Computed values

We ran PBE+D3(BJ) on K2NaAlF6 (Fm-3m) (+2% biaxial strain in the (111) plane, other dimensions held) and found that its mean electron mass is 0.54 m_e.
When Sn5MgO6 (P4mm) (biaxially strained by +1.5% in the (001) plane) is calculated with vdW-DF-cx, the mean electron mass is 0.37 m_e.
We ran PBEsol on Li2MgI4 (P-42m) and found that its mean electron mass is 0.28 m_e.
We ran PBEsol on V2BiLiO7 (C2) (remark: doubtful) and found that its mean electron mass is 1.95 m_e.
We ran PBE+D4 on ZnO (P63mc) and found that its mean electron mass is 0.12 m_e. When ZnO (wurtzite, P63mc) is measured, the electron mass is 0.23 m_e (band mass, high-frequency limit, cyclotron resonance).
When Mo3WO12 (Pm) is calculated with LDA, the mean electron mass is 0.92 m_e.
When 1T-HfS2 ([1-100] axis strained uniaxially by -2%) is calculated with PBE+D3(BJ), the mean electron mass is 0.49 m_e.
We ran PBEsol on SnTiBiNaO6 (R3) (ε = -3% along [11-20], all other strain components zero) and found that its mean electron mass is 0.70 m_e.